First-principles data

hexagonal bismuth niobium carbide (BiNbC2) (#186), under 1 GPa | DFT-LDA | volume 17.8 Å³ per atom
monoclinic Cd2Si2Sb3I3 (#8) | r²SCAN (remark: doubtful: it includes the strain energy of another functional's geometry) | formation energy -0.10 eV per atom
gallium(II) sulfide, two-dimensional (2D) nanosheet | r²SCAN+D3(BJ) | calculated band gap 2.83 eV
trigonal indium gallium phosphide (In5GaP6) (#156) | PET-OMat-S (machine-learned potential) | bulk modulus 60 GPa
trigonal hafnium tantalum carbide (HfTa5C6) (#164) | GGA-PBEsol | formation energy -0.75 eV per atom
W2Mo2S5Se3, two-dimensional (2D) nanosheet | MS2 (remark: doubtful) | hole mass (harmonic mean over directions) 0.510 m_e
AlBN2 (P-4m2), +2.4% shear strain between [100] and [001] | GGA-PBEsol | energy relative to the unstrained cell 3.087 meV/atom | shear stress 5.100 GPa
trigonal Si3CSn2 (#156), (0001) biaxial strain, ε = +1.5% | r²SCAN | lattice constant a 3.937 Å | lattice constant c 9.590 Å | density 4.305 g/cm³ | mean distance to the nearest neighbour 2.225 Å | shortest distance from C to its first shell of neighbours 1.899 Å | longest distance from C to its first shell of neighbours 1.899 Å
tetragonal platinum indium arsenide (Pt5InAs) (#123), (100) biaxial strain, ε = +1% | MACE-MPA-0 (machine-learned potential) | energy relative to the unstrained cell 1.856 meV/atom | mean in-plane stress, positive in tension 1.734 GPa
NbP (I41md), +2.25% biaxial strain in the (001) plane, other dimensions held | PET-OMat-S (machine-learned potential) | lowest optical phonon at the zone centre (negative if imaginary) 168.8 cm⁻¹
delafossite ScCuO2 (R-3m), -1.2% uniaxial strain along [0001] | GGA-PBEsol (remark: without LO-TO splitting) | highest zone-center phonon 708 cm⁻¹
monoclinic Ru2CSi (#4) | GGA-PBE | density of states within about 0.2 eV of the Fermi level 0.330 states/eV per atom